Computed values

At the r²SCAN level, ordered MgGeSb$_{1.5}$P$_{0.5}$ (C2, monoclinic) shows a calculated density of 4.27 g/cm³, a formation energy with respect to competing phases of 125 meV/atom and an atomisation energy per atom of 2.96 eV per atom. At the r²SCAN level, Fe$_{13}$Si$_{3}$ (Pm$\bar{3}$m, cubic) shows a calculated density of 7.42 g/cm³, a formation energy with respect to competing phases of 17 meV/atom, an atomisation energy per atom of 4.82 eV per atom and a N(E$_{F}$) of 0.71 per eV per atom. According to r²SCAN, copper cadmium germanium sulfide (Cu$_{2}$CdGeS$_{4}$) (I$\bar{4}$2m, tetragonal) has a calculated density of 4.62 g/cm³, a formation energy with respect to competing phases of -5 meV/atom and an atomisation energy per atom of 3.59 eV per atom. When Cu2CdGeS4 (wurtz-stannite, Pmn21) is measured, the density is 4.595 g/cm³ (300 K, X-ray). At the r²SCAN+rVV10 level, CdBeSe$_{2}$ (Pna2$_{1}$, orthorhombic) shows a calculated density of 5.27 g/cm³, a formation energy with respect to competing phases of 20 meV/atom and an atomisation energy per atom of 3.46 eV per atom. At the r²SCAN level, Hf$_{3}$ZnN (Cmcm, orthorhombic) shows a calculated density of 12.53 g/cm³, a formation energy with respect to competing phases of -48 meV/atom, an atomisation energy per atom of 6.05 eV per atom and a N(E$_{F}$) of 0.61 per eV per atom. At the HSE level, TmAgTe2 (P-3m1, trigonal) shows a calculated density of 7.81 g/cm³ and a formation energy with respect to competing phases of 14 meV/atom. As measured, TmAgTe2 (trigonal, CuScS2 type, P3m1) has a density of 7.93 g/cm³ (X-ray). According to r²SCAN+U, Mg3NiO4 (Pm-3m) has a calculated density of 4.38 g/cm³ and a formation energy with respect to competing phases of -5 meV/atom. According to GGA-PBEsol, MgCuSn (F$\bar{4}$3m, cubic) has a calculated density of 5.89 g/cm³, a formation energy with respect to competing phases of -38 meV/atom and a N(E$_{F}$) of 0.33 per eV per atom. At the r²SCAN+rVV10 level, SnP$_{2}$S$_{6}$ (R3, rhombohedral) shows a calculated density of 3.04 g/cm³, a formation energy with respect to competing phases of -48 meV/atom and an atomisation energy per atom of 3.60 eV per atom. At the r²SCAN+U level, PdVO$_{3}$ (P$\bar{1}$, triclinic) shows a calculated density of 5.95 g/cm³ and a formation energy with respect to competing phases of 109 meV/atom. According to r²SCAN, FeNi$_{5}$ (Cmmm, orthorhombic) has a calculated density of 9.01 g/cm³, a formation energy with respect to competing phases of 3 meV/atom, an atomisation energy per atom of 4.74 eV per atom and a N(E$_{F}$) of 0.61 per eV per atom. According to r²SCAN, Li2MgZrO4 (I-4m2) has a calculated density of 4.05 g/cm³, a formation energy with respect to competing phases of 15 meV/atom and an atomisation energy per atom of 5.69 eV per atom. According to r²SCAN, CaScO(BO$_{3}$) (Pnma, orthorhombic) has a calculated density of 3.29 g/cm³, a formation energy with respect to competing phases of -12 meV/atom and an atomisation energy per atom of 6.74 eV per atom. At the r²SCAN level, hcp nickel (P6$_{3}$/mmc, hexagonal) shows a calculated density of 9.24 g/cm³, a formation energy with respect to competing phases of 47 meV/atom, an atomisation energy per atom of 4.61 eV per atom and a N(E$_{F}$) of 1.53 per eV per atom. Experimentally, Ni (Fm-3m) has a density of 8.9 g/cm³ (fibre) and a cohesive energy of 4.435 eV per atom. At the r²SCAN+D4 level, Nb$_{2}$PS$_{10}$ (P2$_{1}$2$_{1}$2, orthorhombic) shows a calculated density of 2.72 g/cm³ and a formation energy with respect to competing phases of -6 meV/atom. At the r²SCAN+rVV10 level, La$_{2}$B$_{4}$O$_{9}$ (P$\bar{1}$, triclinic) shows a calculated density of 5.04 g/cm³, a formation energy with respect to competing phases of 5 meV/atom and an atomisation energy per atom of 7.07 eV per atom.